Calculated properties

Σ53 (6-41)[11-2] symmetric tilt grain boundary in CsCl-type RhAl | RPBE (remark: not checked against measurements) | GBE (grain boundary energy) 1.430 J/m2
Cu_3 cluster on the clean W-terminated WC(0001) surface, most stable cluster geometry obtained, surface reaction not included | RPBE (remark: the same calculation in r2SCAN+rVV10 missed its lab check) | binding energy per atom relative to isolated adatoms (positive = bound) 0.11 eV | dissociation energy for loss of one atom as an isolated adatom 0.33 eV | energy per atom above the bulk-metal reference 0.02 eV | E_bind per atom, free-atom reference (positive = stable) 3.02 eV
amorphous Si42C10O64 cell representing H-free SiOC with 9 at.% C, reaction Si-O + HF → Si-F + H-O of one molecule with one Si-O bond, transition state for attack on a representative 1.63 Å Si–O bond, attacked Si coordinated by 4 O, leaving O by 2 Si at 134° to that bond | r2SCAN+rVV10 (remark: the glass is a bond-switching model; the attacked bond doesn't fully break) | partial-Hessian imaginary frequency (remaining host atoms fixed) 283 1/cm | distance between the attacked Si and the leaving O 1.75 angstrom | Si–F distance (attacked atom to the molecule's F) 2.02 angstrom | interatomic distance between the reacting molecule's F and the migrating H 1.42 angstrom | distance between the leaving O and the transferred H 1.06 angstrom
cubic zinc-blende GaN with 16.7% of the cations substituted by Nd, zero pressure, one Ga40Nd8N48 SQS | LDA (remark: not checked against measurements) | a lattice parameter 4.604 angstrom
single bismuth adatom on suspended monolayer WS2 (1H polytype) without defects | HSE06+rVV10 on r2SCAN+rVV10 geometries (remark: the same calculation in r2SCAN+rVV10 missed its lab check) | binding strength at the deepest site, measured from the isolated atom (positive if bound) 0.32 eV | saddle-point energy for passing through, measured from the free-atom limit 8.20 eV
PtAg3 (Pm-3m), r2SCAN structure | LAK | G/A (ballistic) across (001) 0.691 ×10¹⁵ S/m² | G/A (ballistic) across (110) 0.724 ×10¹⁵ S/m² | G/A (ballistic) across (111) 0.708 ×10¹⁵ S/m²
MoSi2-type PdTi2, r2SCAN-relaxed structure | r2SCAN + Boltzmann transport with a constant mean free path (remark: this method missed its lab check; the bands' parts of the mean Hall coefficient nearly cancel, so unequal scattering could change even its sign) | Hall carrier density at 295 K from the absolute value of the average Hall coefficient 19.8 ×10²² cm⁻³ | Hall mobility per nm of mean free path at 295 K 0.282 cm²/Vs
single Cu atom on freestanding pristine graphene | r2SCAN+rVV10 (remark: not checked against measurements) | through-sheet diffusion barrier from where the atom lands 8.56 eV
ordered Sc0.125Al0.875N (Cm), Y at the Sc position, chemically ordered alloy | r2SCAN with HSE06 band edges + a polaron self-interaction correction | ZPL energy for electron capture by the +1 charge state 4.54 eV | relaxation energy E_rel (electron capture, initial charge +1) 0.66 eV | mean phonon energy of the q → q − 1 electron-capture transition with q = +1 71 meV | Huang–Rhys factor S (lower bound, electron capture, q = +1) 9.3 | classical barrier for nonradiative electron capture in the +1 charge state 5.67 eV | FWHM at 300 K of the luminescence from electron capture by a centre of charge +1 0.55 eV
underdense amorphous InGaZnO4 of density 5.53 g/cm³, Zn atom (bonded to 5 O; 3.76 Å from the defect) at an O vacancy holding one H (charge -1; as H on metal; the missing O was bonded to 3 In and 1 Ga; nearest metals Ga at 2.0 Å, In at 2.2 Å, In at 2.3 Å, In at 2.7 Å and In at 3.0 Å) | HSE06 on r2SCAN geometries (remark: such values missed their lab check; a learned potential made the glass; metals trap two of the electrons, and in HSE06 such forms are almost never as stable as charge +1; the sign means little, as η is near 1) | C_Q(⁶⁷Zn) -13.9 MHz
AlMe2Cl adsorbed on bare TiN(111), ending in Ti, coverage 1.08 per nm², reacted: split into AlCH3 (on Ti), CH3 (on Ti) and Cl (on Ti), 1 Al-C and 1 Al-Cl bonds opened | r2SCAN+rVV10 (remark: this method missed its lab check; the slab's magnetism is unchecked; the slab's magnetism is probably much exaggerated; counts from the monomer, though the vapour can be largely dimers; other products may be lower) | adsorption energy with surface reaction, referenced to the gas-phase molecule (exothermic negative) -4.78 eV
amorphous In-Ga-Zn-O (In:Ga:Zn = 2:2:1), Ga atom (bonded to 4 O at 1.85 to 1.90 Å), no defects, quench #3 | LAK on r2SCAN geometries (remark: such values missed their lab check; a learned potential made the glass; the sign means little, as η is near 1) | ⁷¹Ga quadrupole coupling constant (C_Q) 14.0 MHz
hcp Ru(10-11) roughened by a half-monolayer strip of its own atoms between two straight steps, cut with its top layer 0.34 Å above the next, steps about 14.6 Å apart, 79 Å² surface cell | r²SCAN (remark: not checked against measurements) | share of surface-reflected electrons that conserve k∥ 0.29 | R_inter (fraction of electrons reflected into another band) 0.53
amorphous In-Ga mixed oxide with a molar In-to-Ga ratio of 3:1, In atom (bonded to 5 O and 1 H; to 6 O without the defect; 2.06 Å from the defect) at an O vacancy holding one H (charge +1; as H on metal; the missing O was bonded to 1 In and 2 Ga; nearest metals Ga at 1.8 Å, Ga at 2.2 Å, In at 2.3 Å, In at 3.2 Å and Ga at 3.2 Å) | r²SCAN (remark: such values missed their lab check, which had only other elements; a learned potential made the glass) | ¹¹⁵In quadrupole coupling C_Q (eQV_zz/h) 195 MHz | quadrupolar asymmetry parameter ηQ 0.67
zinc-blende SiGe (F-43m), vacancy of Si, an ordered alloy, charge -1, spin 3/2, about Td symmetry, nucleus: Si with 4 Ge at 2.40 to 2.41 Å, 4.76 Å from the atom with the most spin, mean of 12 alike | DD-PBE0 on HSE06 geometries | site spin magnetisation (Voronoi-cell integration) 0.000 electrons
gaseous IrOBr4, name: tetrabromooxoiridium | ωB97M-V//ωB97X-D3(BJ) (remark: spin-contaminated; lacks the spin-orbit correction) | ΔE_relax (cation, neutral geometry → rearranged cation geometry) -0.76 eV